Simulation summary

We ran DFT (r2SCAN) on Sr3MnGe4As2 (space group P-3m1) and found that its mean atomic volume is 25.1 Å3/atom.
We ran DFT (r2SCAN) on tetragonal Fe<sub>4</sub>Sb (space group I4/mmm) and found that its mean atomic volume is 14.0 Å3/atom.
When tetragonal Al<sub>8</sub>Fe<sub>7</sub> (space group P4/mmm) is calculated with DFT (PBEsol), the mean atomic volume is 12.2 Å3/atom.
When trigonal WAl<sub>2</sub>O<sub>6</sub> (space group P321) is calculated with DFT (r2SCAN), the mean atomic volume is 9.5 Å3/atom.